Simulation summary

* Si(110), with one H on each top Si atom, etch step (*Si)(*SiH)2SiCl + H2O(g) → (*Si)(*SiH)SiCl(OH) + *SiH2 (H2O breaking the Si-Si chain bond), 1.25 nm² cell: HSE06-D3(BJ)//r2SCAN+rVV10 with a CCSD(T) cluster correction (remark: not checked against measurements) pre-reaction adsorption energy (negative = favorable) -0.15 eV, energy of the product state with respect to the non-interacting reactants 0.59 eV